{"compound": "LiBeZrAu", "space_group": "F-43m", "method": "DFT (PBEsol)", "B_0 [GPa]": 120}
{"compound": "LaAu2Sn2", "space_group": "P21/m", "method": "DFT (PBEsol)", "B_0 [GPa]": 90}
{"compound": "RbLi2ScSb2", "space_group": "P-3m1", "method": "DFT (PBEsol)", "B_0 [GPa]": 29}
{"compound": "BaPbW2O6", "space_group": "Fm-3m", "method": "HSE06 hybrid DFT", "B_0 [GPa]": 218}
{"compound": "Sc4In3N7", "space_group": "R-3m", "method": "PET-OMat-S (machine-learned potential)", "B_0 [GPa]": 179}
{"compound": "Nb2PtPd", "space_group": "P4/mmm", "method": "DFT (PBEsol)", "B_0 [GPa]": 235}
{"compound": "ordered AgIn0.5Ga0.5O2", "space_group": "P-3m1", "method": "DFT (PBEsol)", "B_0 [GPa]": 137}
{"compound": "Cu2TlAlS4", "space_group": "I-4", "method": "SevenNet-l3i5 (machine-learned potential)", "B_0 [GPa]": 69}
{"compound": "Ca3Mg4Ag2La3", "space_group": "Imm2", "method": "r2SCAN meta-GGA", "B_0 [GPa]": 36}
{"compound": "CdHg2S2Se", "space_group": "C2", "method": "DFT (PBEsol)", "B_0 [GPa]": 30}
{"compound": "CsRbCdZrO4", "space_group": "I-4", "method": "DFT-LDA", "B_0 [GPa]": 44}
{"compound": "AgInGeTe2S2", "space_group": "C2", "method": "DFT (PBEsol)", "B_0 [GPa]": 29}
{"compound": "PdIn2SnBi", "space_group": "P3m1", "method": "DFT (PBEsol)", "B_0 [GPa]": 60}
{"compound": "Ir2Si3", "space_group": "P63/mmc", "method": "DFT (PBEsol)", "B_0 [GPa]": 210}
{"compound": "YScAg4", "space_group": "C2/m", "method": "DFT (PBEsol)", "B_0 [GPa]": 95}
{"compound": "Ti4TaCu3", "space_group": "P4/mmm", "method": "MACE-MPA-0 (machine-learned potential)", "B_0 [GPa]": 124}
{"compound": "BaAuSn", "space_group": "P-6m2", "method": "HSE06 hybrid DFT", "B_0 [GPa]": 41}
{"compound": "SnGe2SiTe8", "space_group": "P-4", "method": "r2SCAN meta-GGA", "remark": "doubtful: it relaxed to a cell whose proportions differ from the given one's by over 8%", "B_0 [GPa]": 14}
{"compound": "La2NiCu", "space_group": "Amm2", "method": "MACE-MPA-0 (machine-learned potential)", "B_0 [GPa]": 45}
{"compound": "Zn4AsPN6", "space_group": "Cm", "method": "DFT (PBEsol)", "B_0 [GPa]": 178}
{"compound": "Ge3S2Se4", "space_group": "P3m1", "method": "rVV10", "B_0 [GPa]": 38}
{"compound": "MgS", "space_group": "F-43m", "method": "r2SCAN meta-GGA", "B_0 [GPa]": 61, "measured": "MgS (Fm-3m): bulk modulus = 78.9 GPa"}
{"compound": "BeCdZn2S4", "space_group": "I-42m", "method": "DFT (PBEsol)", "B_0 [GPa]": 78}
{"compound": "CaAlGa2", "space_group": "Cmcm", "method": "SevenNet-0 (machine-learned potential)", "remark": "doubtful: the cell is unstable against strain in DFT", "B_0 [GPa]": 49}
{"compound": "CsAlSe2", "space_group": "C2/c", "method": "DFT (PBEsol)", "B_0 [GPa]": 14}
{"compound": "TiZr2Pt", "space_group": "Ama2", "method": "DFT (PBEsol)", "B_0 [GPa]": 150}
{"compound": "Zr2VMoGa2", "space_group": "P-4m2", "method": "HSE06 hybrid DFT", "B_0 [GPa]": 156}
{"compound": "Ca2MgPAs", "space_group": "Cmc21", "method": "PET-OMat-S (machine-learned potential)", "B_0 [GPa]": 46}
{"compound": "ScPt2Zn3", "space_group": "P6/mmm", "method": "PET-MAD-S 1.6 (machine-learned potential)", "B_0 [GPa]": 133}
{"compound": "La5YSnSiC2", "space_group": "Immm", "method": "HSE06 hybrid DFT", "B_0 [GPa]": 71}
{"compound": "ordered Ga0.5Al0.5Se", "space_group": "P-6m2", "method": "rVV10", "B_0 [GPa]": 32}
{"compound": "Li2GaO2F", "space_group": "P-3m1", "method": "PET-OMAD-S (machine-learned potential)", "B_0 [GPa]": 107}